Computed values

Within r2SCAN meta-GGA, an O atom (bonded to 1 Ga and 2 Zn; 2.81 Å from the defect) at an O vacancy (charge 0; the missing O was bonded to 2 Ga and 1 Zn; nearest metals Ga at 2.1 Å, Ga at 2.4 Å, Zn at 2.6 Å, In at 3.6 Å and In at 3.6 Å) in amorphous InGaZnO4 of low density (4.75 g/cm³) (remark: such values missed their lab check; a learned potential made the glass) is found to have a quadrupole coupling C_Q of ¹⁷O of -4.27 MHz and a field-gradient asymmetry η of 0.69.